First-principles data

r2SCAN+rVV10 predicts that neutral antisite Yb on the Pt sublattice (YbPt) in half-Heusler PtYbSb (24-atom cell) has a N(E) within ~0.4 eV of E$_{F}$ of 5.182 states/eV per atom.

r2SCAN+D3(BJ)-ATM+SOC predicts that ordered PtS$_{1.25}$Te$_{0.75}$ (Pm) has a N(E) within ~0.4 eV of E$_{F}$ of 0.234 states/eV per atom.

r2SCAN gives MnMoSc$_{2}$ (P4mm) a volume per atom of 18.0 Å3/atom.

HSE06 predicts that Rh$_{3}$W(100) surface (Pmmn) (10.8 Å film) has a workfunction of 5.10 eV.

HSE06 gives YLiF$_{4}$(101) surface (I4$_{1}$/a) (9.3 Å film) a mean nearest-neighbour (NN) spacing of 1.953 angstrom, a vertical distance between the film's topmost and bottommost nuclei of 8.853 angstrom and a minimum interatomic distance of 1.817 angstrom.

HSE12 gives RuCoCu (P-3m1) a N(E) within ~0.2 eV of E$_{F}$ of 0.305 states/eV per atom, a spin polarization near E$_{F}$ of -18.39 % and a maximum spin magnetic moment on a single atom of 2.132 μB.

r2SCAN+D3(BJ)-ATM predicts that Ga$_{6}$Ag$_{5}$Mg(010) surface (C2/m) (4.4 Å film) has a workfunction of 4.63 eV.

HISS gives a substitutional In impurity at the Ga site (InGa) in GaZnIr$_{2}$ (Fm$\bar{3}$m) (1 in 8) a N(E) within ~0.4 eV of E$_{F}$ of 0.203 states/eV per atom.

HSE06 gives a (100) film of CaBi2F8 (about 8 Å thick (on the ordered crystal's own axes), with H for the outermost F) an ionization potential (IP) of 6.43 eV.

PBEsol predicts that neutral antisite Mg on the Si sublattice (MgSi) (site 1 of 2) in Mg$_{2}$Si (P$\bar{6}$2m) (54-atom cell, Mg-rich) has a defect formation enthalpy ΔH$_{f}$ of 1.53 eV.

HSE06 predicts that Te substituting for Ge in chalcopyrite ZnGeAs2 (I-42d) (1 in 8) has a computed HOMO-LUMO gap of 0.000 eV.

PBEsol gives a (100) slab of PdYBC (about 9 Å thick (on the ordered crystal's own axes)) a computed E$_{gap}$ of 0.00 eV.

BEEF-vdW gives a neutral missing Te atom (VTe) (site 1 of 4) in ZnHg$_{6}$Se$_{3}$Te$_{4}$ (Cm) (42-atom cell, from the pure elements) (remark: doubtful: it includes the strain energy of another functional's geometry) a defect formation enthalpy ΔH$_{f}$ of 0.36 eV.

r2SCAN+D3(BJ)-ATM gives Zr$_{6}$Si$_{2}$O$_{15}$F (P1) (close pair) a computed largest spacing between adjacent energy levels near the Fermi level of 3.752 eV and a computed HOMO-LUMO gap of 0.128 eV.

PBEsol gives a substitutional Ni impurity at the Au site (NiAu) (14-fold site) in BiCu$_{4}$Au$_{8}$ (C2/m) (1 in 16) a substitutional energy of 0.48 eV.

SevenNet-l3i5 (machine-learned potential) predicts that a substitutional Na impurity at the Pt site (NaPt) in L12-ordered Pt$_{3}$Co (1 in 24) has a substitutional energy of 0.63 eV.

HSE06 predicts that Mo$_{6}$SrPS$_{7}$ (R$\bar{3}$) (far pair) has a N(E) within ~0.4 eV of E$_{F}$ of 0.317 states/eV per atom.

LDA gives Al$_{4}$ZnNi (I4$_{1}$/amd) a N(E) within ~0.4 eV of E$_{F}$ of 0.303 states/eV per atom.

PBEsol predicts that CaCs$_{2}$Cl$_{2}$I$_{2}$ (I4/mmm) has a lowest q = 0 optical phonon frequency ν$_{opt}$ (minus sign if imaginary) of 29.12 1/cm.

HSE06 predicts that a neutral missing Si atom (VSi) (site 3 of 7) in Ge$_{5}$Si$_{7}$ (Pm) (24-atom cell) has a computed HOMO-LUMO gap of 0.000 eV.

LDA gives a substitutional Ti impurity at the Sc site (TiSc) in AgScBa$_{2}$O$_{4}$ (P4/mmm) (1 in 4) (remark: doubtful: it includes the strain energy of another functional's geometry) a substitutional energy of 0.80 eV.

MACE-MPA-0 (machine-learned potential) predicts that a substitutional Ag impurity at the Au site (AgAu) (next to 2 Au, 2 In and 6 Ni) in InAu$_{2}$Ni$_{2}$ (C2/c) (1 in 12) has a substitutional energy of 0.29 eV.

HSE06 gives ordered Mg$_{2}$In$_{2.5}$Ga$_{0.5}$(101) surface (P4/mmm) (12.8 Å film) (remark: doubtful: the cells may differ in a second way, such as a distortion that only some of them made, so their differences needn't come from the stated change) a N(E) within ~0.2 eV of E$_{F}$ of 0.381 states/eV per atom.

r2SCAN gives Y$_{2}$Te$_{3}$(001) surface (Fddd) (6.4 Å film) an EA of 3.54 eV.

HSE06 predicts that a neutral missing Ag atom (VAg) (next to 10 Ag and 2 Cr) in Ag$_{7}$Cr (Fm$\bar{3}$m) (32-atom cell, Cr-rich) (remark: doubtful: it includes the strain energy of another functional's geometry) has a defect formation enthalpy ΔH$_{f}$ of 0.92 eV.

PBEsol+DMFT predicts that Ta3V (Fm-3m) has a maximum PM-phase persistent d-shell moment of 0.536 μB, a maximum instantaneous local moment of a d shell of 1.950 μB and a mass enhancement factor of 1.189.

LDA gives VMnRbCl$_{6}$(11$\bar{2}$0) surface (P312) (12.6 Å film) a workfunction of 5.44 eV.

HSEsol+SOC predicts that the (100) surface of Sn2HgBi2 (P4/mbm) (12.9 Å film) (remark: doubtful: it includes the strain energy of another functional's geometry) has a surface energy γ of 0.35 J/m^2.

HSE12s gives PdNb$_{3}$S$_{6}$ (R$\bar{3}$) a computed E$_{gap}$ of 0.00 eV.

HSE12 predicts that PtNbSi(001) surface (Pnma) (11.0 Å film) has a workfunction of 4.55 eV.

PBEsol predicts that a neutral missing La atom (VLa) in FeScLa$_{2}$O$_{6}$ (P$\bar{1}$) (30-atom cell) (remark: not the ground state) has a total spin moment m$_{s}$ of the cell of 10 μB and a maximum spin magnetic moment on a single atom of 2.950 μB.

HSE06 predicts that a substitutional Sn impurity at the Bi site (SnBi) (3-fold site) in Bi$_{2}$Te$_{2}$S (P$\bar{1}$) (1 in 12) has a computed HOMO-LUMO gap of 0.000 eV.